DFT results

Task: estimate the r2SCAN meta-GGA result for In on N's site in TiTaN2 (space group I41/amd) (an ordered alloy) (remark: not checked against measurements).
Answer: solution energy of In relative to bulk In and N2 10.77 eV

Task: estimate the r2SCAN meta-GGA result for an extra Li atom in amorphous Ni60Nb40 (relaxed from the largest voids, mean over sites) (remark: not checked against measurements; a learned potential made the glass).
Answer: E_sol (ref. bulk Li) 0.98 eV

Q: What does r2SCAN+rVV10 on r2SCAN geometries give for an extra Ge atom in porous organosilicate glass (SiCOH) with two methyl groups to three Si (in charge state +2, E_F = (E_VBM + E_CBM)/2, averaged over the most favourable site per cell) (remark: not checked against measurements; the glass is a bond-switching model)?
A: The E_sol (ref. bulk Ge) is 4.72 eV and the formation energy with μ_Ge set to the energy of an isolated Ge atom is 0.66 eV.

Task: estimate the RPBE on r2SCAN geometries result for Pd on the C site in hafnium carbide (space group Fm-3m, No. 225) (element-rich limits at μ_i = μ_i(pure element) or where a vacancy formation energy reaches zero, other compounds neglected) (remark: not checked against measurements).
Answer: dissolution energy of Pd from bulk Pd (Hf-rich) 2.76 eV and dissolution energy of Pd from bulk Pd (C-rich) 3.88 eV